| Compound | Symmetry | Functional | DOS within ~0.4 eV of E_F [states/eV per atom] |
|---|---|---|---|
| In5AgY | No. 123 | vdW-DF | 0.422 |